Calculated properties

GGA-PBEsol run on tetragonal Ag2Au in I4/mmm, +3% (001) biaxial strain, out-of-plane dimension fixed (remark: without LO-TO splitting) finished: ω_max(Γ) = 138 cm-1
r²SCAN run on zincblende aluminum phosphide in F-43m, (111)-plane biaxial strain: +1.5% (remark: without LO-TO splitting) finished: ω_max(Γ) = 433 cm-1; vs experiment: unstrained AlP (F-43m): zone-centre TO phonon = 13.2 THz
r²SCAN run on ScGa2Al2N5 in R3m, +1% biaxial strain in the (0001) plane, other dimensions held (remark: without LO-TO splitting) finished: ω_max(Γ) = 793 cm-1
PET-MAD-S 1.6+D3(BJ) (machine-learned potential) run on tetragonal AgGa3As2Se2 in P-4m2 (remark: without LO-TO splitting) finished: ω_max(Γ) = 275 cm-1
HSE run on rhombohedral La2Pd3Ge in R-3m (remark: without LO-TO splitting) finished: ω_max(Γ) = 198 cm-1
GGA-PBEsol run on tetragonal LaPtSn3 in I4mm (remark: without LO-TO splitting) finished: ω_max(Γ) = 201 cm-1
GFN1-xTB (tight binding) run on tetragonal InGa2P3 in I-4m2, (001)-plane biaxial strain: -1.2% (remark: without LO-TO splitting) finished: ω_max(Γ) = 355 cm-1
GGA-PBEsol run on orthorhombic zinc silicon nitride in Pna21, +1% (001) biaxial strain, out-of-plane dimension fixed (remark: without LO-TO splitting) finished: ω_max(Γ) = 906 cm-1
r²SCAN run on tetragonal Ba4Hf3PbO12 in P4/mmm (remark: without LO-TO splitting) finished: ω_max(Γ) = 738 cm-1
r2SCAN+D3(BJ) run on 3R-tantalum diselenide, +1.5% shear, axes [1-100] and [11-20] (remark: without LO-TO splitting) finished: ω_max(Γ) = 255 cm-1
GGA-PBEsol run on rhombohedral Mn2GaB6 in R-3m (remark: without LO-TO splitting) finished: ω_max(Γ) = 914 cm-1
MACE-MPA-0+D3(BJ) (machine-learned potential) run on trigonal InGa5Bi6 in P3m1, lattice parameters set to InGa5Sb6 values (remark: without LO-TO splitting) finished: ω_max(Γ) = 208 cm-1
GGA-PBEsol run on B2CO in I-42d, at 2.5 GPa (remark: without LO-TO splitting) finished: ω_max(Γ) = 1219 cm-1
EAM (force field) run on orthorhombic TaPt5 in Cmmm (remark: without LO-TO splitting) finished: ω_max(Γ) = 160 cm-1
GFN1-xTB (tight binding) run on spinel titanium disulfide, +2.25% shear, axes [110] and [001] (remark: without LO-TO splitting) finished: ω_max(Γ) = 336 cm-1
SG4 run on trigonal Cu2ZrAs2 in P-3m1 (remark: without LO-TO splitting) finished: ω_max(Γ) = 248 cm-1
PET-OMAD-S (machine-learned potential) run on trigonal BeHg2ZnS4 in P3m1 (remark: without LO-TO splitting) finished: ω_max(Γ) = 582 cm-1
GGA-PBEsol run on Pt9MgAl2 in P-3m1 (remark: without LO-TO splitting) finished: ω_max(Γ) = 294 cm-1
MACE-MPA-0 (machine-learned potential) run on tetragonal Y2Si in I4/mcm (remark: without LO-TO splitting) finished: ω_max(Γ) = 180 cm-1
GGA-PBEsol run on tetragonal Mg2AgAlSe4 in I-42m (remark: without LO-TO splitting) finished: ω_max(Γ) = 350 cm-1
GGA-PBEsol run on orthorhombic TaVW2 in Imm2 (remark: without LO-TO splitting) finished: ω_max(Γ) = 271 cm-1
rVV10 run on trigonal Sn2S2SeTe in P3m1, uniaxial strain ε = +0.5% along [1-100] (remark: without LO-TO splitting) finished: ω_max(Γ) = 282 cm-1
optB88-vdW run on tetragonal Ti2Ir2BiSb in P-4m2, lattice parameters set to Hf2Ir2BiSb values (remark: without LO-TO splitting) finished: ω_max(Γ) = 222 cm-1
PET-MAD-S 1.6 (machine-learned potential) run on cubic PdIn in Pm-3m (remark: without LO-TO splitting) finished: ω_max(Γ) = 133 cm-1